Computed values

## Nb₄Te₈Zn in F-43m, cubic
r2SCAN+rVV10 results
Zn 3d orbital occupancy per atom: 10
band center ε_3d − E_VBM of occupied Zn states: -7.07 eV
Nb 4d orbital occupancy per atom: 4.2
band center ε_4d − E_VBM of occupied Nb states: -2.24 eV
Te 5s orbital occupancy per atom: 1.8
band center ε_5s − E_VBM of occupied Te states: -11.19 eV

## NiPt₃Rh₄ in I4/mmm, tetragonal
r2SCAN results
Ni 3d orbital occupancy per atom: 8.7
band center ε_3d − EF of occupied Ni states: -2.31 eV
Rh 4d orbital occupancy per atom: 8.2
band center ε_4d − EF of occupied Rh states: -2.83 eV
Pt 5d orbital occupancy per atom: 8.8
band center ε_5d − EF of occupied Pt states: -3.87 eV

## Cl₂Hg₇O₃ in Pbcm, orthorhombic
r2SCAN results
mean Bader effective charge QB of Hg: 0.61 e
mean Bader effective charge QB of O: -0.99 e
mean Bader effective charge QB of Cl: -0.63 e

## Fe₇Si₂Y₃ in R-3m, rhombohedral
r2SCAN results
largest sphere-integrated spin magnetic moment: 2.71 μB